First-principles data

Within r2SCAN, orthorhombic K4Cu3MgF12 [Cmmm] is found to have a calculated whole band gap of the insulating spin of 4.58 eV. Gd3Am2O10 [C2/m] was studied in r2SCAN, where its calculated whole band gap of the insulating spin equals 2.91 eV. tetragonal Sr2HfRuO6 [I4/m] was studied in r2SCAN, where its calculated whole band gap of the insulating spin equals 2.71 eV. Within r2SCAN+rVV10, Rb2ScU2S6 [C2/m] is found to have a calculated whole band gap of the insulating spin of 3.06 eV. Within r2SCAN+rVV10, rhombohedral CsAmTe2 [R-3m] is found to have a calculated whole band gap of the insulating spin of 2.42 eV. rhombohedral Ag6CuF12 [R-3] was studied in r2SCAN, where its calculated whole band gap of the insulating spin equals 0.76 eV. monoclinic KNiFe2Cl8 [C2/m] was studied in r2SCAN+U+rVV10, where its calculated whole band gap of the insulating spin equals 3.07 eV. Within r2SCAN+U, cubic LaCu3Ti4O12 [Im-3] is found to have a calculated whole band gap of the insulating spin of 1.94 eV. K2NaCu2Br6 [C2/m] was studied in r2SCAN+rVV10, where its calculated whole band gap of the insulating spin equals 3.36 eV. rhombohedral Na4Bi3MnSe8 [R-3m] was studied in r2SCAN+rVV10, where its calculated whole band gap of the insulating spin equals 1.86 eV. Within r2SCAN, trigonal AgCrIO6 [P-31c] is found to have a calculated whole band gap of the insulating spin of 1.43 eV. Within r2SCAN+U, trigonal K3Ag2NiF9 [P-3m1] is found to have a calculated whole band gap of the insulating spin of 4.24 eV. monoclinic Cs2CePa2Se6 [C2/m] was studied in r2SCAN+rVV10, where its calculated whole band gap of the insulating spin equals 2.89 eV. rhombohedral Na3GaNp3S8 [R-3m] was studied in r2SCAN, where its calculated whole band gap of the insulating spin equals 1.75 eV. Within r2SCAN, rhombohedral Fe2Co4GaSi [R-3m] is found to have a calculated whole band gap of the insulating spin of 0.70 eV. Within r2SCAN, Li3SrFeN3 [R-3] is found to have a calculated whole band gap of the insulating spin of 2.22 eV. CoMnPtO6 [P-31c] was studied in r2SCAN+U, where its calculated whole band gap of the insulating spin equals 1.45 eV. orthorhombic ScCrO4 [Fddd] was studied in r2SCAN+U, where its calculated whole band gap of the insulating spin equals 2.79 eV. trigonal Rb3Ag2CrCl9 [P-3m1] was studied in r2SCAN+U+rVV10, where its calculated whole band gap of the insulating spin equals 1.34 eV. Within r2SCAN, trigonal K3Li2AlF9 [P-3m1] is found to have a calculated whole band gap of the insulating spin of 9.14 eV. Within r2SCAN+U, orthorhombic Cu2F3 [Imm2] is found to have a calculated whole band gap of the insulating spin of 2.84 eV. CsLiAmO3 [Cmcm] was studied in r2SCAN, where its calculated whole band gap of the insulating spin equals 4.52 eV. Within r2SCAN+rVV10, tetragonal CuMnTe2 [P-4m2] is found to have a calculated whole band gap of the insulating spin of 1.60 eV. tetragonal Sr2FeTcO6 [I4/m] was studied in r2SCAN+U, where its calculated whole band gap of the insulating spin equals 2.27 eV.